Calculated properties

When O diffusion via vacancies in Ba$_{3}$SrTi$_{4}$O$_{12}$ in I4mm, no. 107 (ion charge: -2, path: the easiest) is calculated with HSE06 on a learned potential's paths, the activation barrier for hopping is 0.67 eV. We ran r2SCAN meta-GGA on Ti migration by the interstitial mechanism in ZnTe (zinc-blende, charge +1, unpaired electrons: 3) (remark: this method missed its lab check) and found that its E$_{m}$ (3D) is 1.41 eV. We ran r²SCAN on a learned potential's paths on Ru migration by the vacancy mechanism in CoRu7 in P-6m2 (path: the easiest) and found that its activation barrier for hopping is 1.92 eV. When H migration by the interstitial mechanism in BeO in P63mc (wurtzite, charge +1) is calculated with r2SCAN meta-GGA, the migration barrier in the (0 0 1) plane is 0.72 eV and the upper bound on the 3D migration barrier is 0.85 eV. We ran CCSD(T) embedded in RPA+ on Mn migration by the interstitial mechanism in AlN (wurtzite, charge +2, unpaired electrons: 5) (remark: r2SCAN's value in the smaller cell, where this and the later corrections are taken, differs from the larger cell's by 0.20 eV; The program warned of embedding_open_shell_cut; this method missed its lab check) and found that its migration barrier in the (0 0 1) plane is 1.37 eV. We ran r2SCAN meta-GGA on F diffusing interstitially in rutile GeO$_{2}$ (q = +1) (remark: this method missed its lab check) and found that its migration energy E$_{m}$ parallel to [1 $\bar{1}$ 0] is 1.63 eV. We ran r²SCAN on a learned potential's paths on Mn diffusion via vacancies in MnSn$_{2}$ in I4/mcm, no. 140 (path: the easiest) and found that its activation barrier for hopping is 0.94 eV. When Na diffusing interstitially in diamond-cubic C (q = +1) is calculated with HSE06 hybrid DFT, the E$_{m}$ (3D) is 2.10 eV. We ran HSE06 on a learned potential's paths on Sn diffusing interstitially in Ba$_{2}$Sn in Fm$\bar{3}$m, no. 225 (path: the easiest) and found that its activation barrier for hopping is 0.62 eV. When Li migration by the interstitial mechanism in Li2O in Fm-3m (charge: 1, path: the easiest) is calculated with HSE06 on a learned potential's paths, the activation barrier for hopping is 0.54 eV. We ran HSE06 on a learned potential's paths on Li diffusing interstitially in NaLiCdBr$_{4}$ in Imma, no. 74 (ion charge: 1, path: the easiest) and found that its activation barrier for hopping is 0.15 eV. When vacancy-mediated Sn diffusion on the Al sublattice in θ-Al$_{2}$O$_{3}$ (q = -2) is calculated with RPA+ on r²SCAN's orbitals (remark: The r2SCAN search in the smaller supercell gave a path whose top lies 0.3 eV above this path's highest saddle in that same cell; this method missed its lab check), the migration energy E$_{m}$ parallel to [0 1 0] is 2.71 eV.